[r2SCAN meta-GGA] TaPt [P4/mmm]: formation energy = -0.69 eV per atom
[r2SCAN meta-GGA] LiHf₂₀Ag₃Sn₁₂ intermetallic [P3̄1m]: formation energy = -0.36 eV per atom
[r2SCAN meta-GGA] triclinic NbS₃: formation energy = -0.93 eV per atom
[r2SCAN meta-GGA] AgCuZnSnTe₄ [I4̄]: formation energy = -0.27 eV per atom
[HSE06 hybrid DFT] barium phosphide Ba₃P₂ [I4̄2d]: formation energy = -1.15 eV per atom [experiment: Ba3P2 (phase not stated): formation enthalpy = -118 kcal/mol (298 K)]
[r2SCAN meta-GGA] NaSr3RuO6 [R-3c]: formation energy = -2.44 eV per atom
[r²SCAN+U] Mg₁₄HgFeSi₈O₃₂ [P1̄]: formation energy = -2.99 eV per atom
[HSE06 hybrid DFT] NiTiTeO₆ [P4₂nm]: formation energy = -1.85 eV per atom
[r2SCAN meta-GGA] SrCa₃Cu intermetallic [P2₁/m]: formation energy = 0.00 eV per atom
[r2SCAN meta-GGA] L12 TmIn₃: formation energy = -0.48 eV per atom
[r²SCAN+rVV10] SrTa2O6 [Pnma]: formation energy = -3.34 eV per atom
[r2SCAN meta-GGA] V₄Ge₂C [P6̄2m]: formation energy = -0.40 eV per atom
[r²SCAN+U] chromium vanadium oxide CrV₃O₆ [P1]: formation energy = -2.48 eV per atom
[r2SCAN meta-GGA] BaSr₇Rh₈Te₈O₄₈ [C2]: formation energy = -1.61 eV per atom
[r²SCAN+rVV10] Na₂UGeO₆ [P4₂/m]: formation energy = -2.56 eV per atom
[r²SCAN+rVV10] scandium aluminum germanide ScAl₂Ge [P4/mmm]: formation energy = -0.42 eV per atom
[r2SCAN meta-GGA] platinum silver silicide Pt₅AgSi [P4/mmm]: formation energy = -0.32 eV per atom
[r²SCAN+rVV10] wurtzite-stannite Ag₂ZnGeS₄: formation energy = -0.46 eV per atom [experiment: Ag2ZnGeS4 (phase not stated): formation enthalpy = -449.2 kJ/mol (298.15 K, from equilibrium with GeS, GeS2 and ZnS, extrapolated from about 500 K, EMF of galvanic cells)]
[HSE06+D3] KTaOCl₄ [C2]: formation energy = -2.04 eV per atom
[r2SCAN meta-GGA] LiRh2As [Fm-3m]: formation energy = -0.57 eV per atom
[r²SCAN+rVV10] lead hafnium tin telluride Pb₇HfSn₈Te₁₆ [C2/m]: formation energy = -0.36 eV per atom
[r²SCANh] BiGa24Al7N32 [P1]: formation energy = -0.81 eV per atom
[r2SCAN meta-GGA] GaAlAsP [R3m]: formation energy = -0.58 eV per atom
[r2SCAN meta-GGA] Sr2PdIn3 [Cm]: formation energy = -0.65 eV per atom
[r²SCAN+rVV10] TiPd6Bi [P4/mmm]: formation energy = -0.45 eV per atom
[r2SCAN meta-GGA] Li8NiTa7O24 [P1]: formation energy = -2.57 eV per atom
[r2SCAN meta-GGA] Sr32TaV7N32 [P1]: formation energy = -1.11 eV per atom
[r2SCAN meta-GGA] yttrium hafnium nitride YHf₄N₆ [C2/m]: formation energy = -1.86 eV per atom
[r2SCAN meta-GGA] zirconium nitride Zr₂N [P3̄m1]: formation energy = -1.34 eV per atom
[r²SCANh] bismuth tantalum oxide BiTa₃O₉ [P2₁/m]: formation energy = -2.78 eV per atom
[r²SCAN+rVV10] CdAlBiTe [Pmn21]: formation energy = -0.25 eV per atom
[HSE06 hybrid DFT] Mg₄Se₃S [R3m]: formation energy = -1.44 eV per atom